crystal; symmetry; theory; cell volume per atom [Å³ per atom]
Ca6Ag2Al; Immm; r2SCAN; 31.1
Pd8Sn2Bi; C2/m; r2SCAN; 17.0
YZr4Co5; P4/mmm; r2SCAN; 17.1
Fr2RbMoF6; Fm-3m; r2SCAN+U; 21.3
C13H10ClNO3S; P-1; r2SCAN+rVV10; 10.0
Ba2PdGe; Amm2; r2SCAN; 32.5
Ta2Cr3Si; R-3m; r2SCAN; 13.6
Ag3Ga3SiSe8; P-4; r2SCAN+rVV10; 24.7
ZrCuAgZn; F-43m; r2SCAN; 15.9
LaAgZn3; P63/mmc; r2SCAN; 20.2
Li2BiInSe4; P2/m; r2SCAN; 23.0
Pd4PtAu3; I4/mmm; r2SCAN; 15.9